| Formula | Symmetry | System | Method | Remark | Result |
|---|---|---|---|---|---|
| ZnSe0.625Te0.375/MgS0.25Se0.75 on a (001) InP substrate | - | - | HSE06 with spin–orbit coupling | - | CBM of MgS0.25Se0.75 relative to ZnSe0.625Te0.375 0.289 eV; VBM of ZnSe0.625Te0.375 relative to MgS0.25Se0.75 1.50 eV; calculated band gap E_g of ZnSe0.625Te0.375 1.84 eV; calculated band gap E_g of MgS0.25Se0.75 3.62 eV |
| PbSe(100) covered by RbBr(100) | - | - | r2SCAN+rVV10 | - | separation work 0.263 J m-2; smallest cross-interface atomic separation 3.24 angstrom; interfacial dipole shift -0.542 eV |
| HfS2/SbI3 van der Waals heterostructure | - | - | r2SCAN+rVV10 with HSE06 band edges | - | CBM of HfS2 relative to SbI3 -0.823 eV |
| Al4C3(0001) with a Na2Te(111) overlayer | - | - | r2SCAN+rVV10 with HSE06 band edges | - | VBM of Na2Te relative to Al4C3 -0.151 eV; CBM of Na2Te relative to Al4C3 0.426 eV |
| Ag(111)/CaTiO3(001) (orthorhombic perovskite type) stack | - | - | r2SCAN+rVV10 | - | vertical distance across the interface 2.30 angstrom |
| BaAl2O4(10-10) covered by La2O2S(0001), lattice match 2 | - | - | r2SCAN+rVV10 | - | separation work 1.72 J m-2; smallest cross-interface atomic separation 1.79 angstrom; interfacial dipole shift -1.26 eV |
| Zr3Ti2CuBi3 | P63/mcm | (11-20) surface | r2SCAN+rVV10 | - | specific surface energy 1.4 J m-2 |
| GdGaO3(100) with a cubic ZnS(110) overlayer | - | - | r2SCAN+rVV10 with HSE06 band edges | 4f levels left out | VBM of ZnS relative to GdGaO3 2.21 eV; CBM of ZnS relative to GdGaO3 -0.206 eV |